At the r2SCAN level, CaZnSe2 (Pnma) shows a density of 4.20 g/cm³ and a cohesive energy of 3.60 eV/atom.
According to r2SCAN, Co4Si3 (R3c) has a density of 6.95 g/cm³, an energy above competing phases of 178 meV/atom, a cohesive energy of 4.93 eV/atom and a states at Fermi level of 0.46 per eV per atom.
At the r2SCAN level, BaMnSc2S5 (Cmcm) shows a density of 3.43 g/cm³, an energy above competing phases of 71 meV/atom and a cohesive energy of 5.10 eV/atom.
According to r²SCAN+U, CrWO4 (I41md) has a density of 7.76 g/cm³ and an energy above competing phases of 10 meV/atom.
According to r²SCAN+U, CuMnSc2O5 (P-6m2) has a density of 4.45 g/cm³ and an energy above competing phases of 40 meV/atom.
At the r2SCAN level, GaTiN (P3m1) shows a density of 6.11 g/cm³, an energy above competing phases of 227 meV/atom, a cohesive energy of 5.17 eV/atom and a states at Fermi level of 0.49 per eV per atom.
At the r2SCAN level, Y3FeC4 (Immm) shows a density of 5.57 g/cm³, an energy above competing phases of 120 meV/atom, a cohesive energy of 6.23 eV/atom and a states at Fermi level of 0.28 per eV per atom.
At the r²SCAN+rVV10 level, Ag2RhSiSe5 (C2/m) shows a density of 5.77 g/cm³, an energy above competing phases of 86 meV/atom and a cohesive energy of 3.70 eV/atom.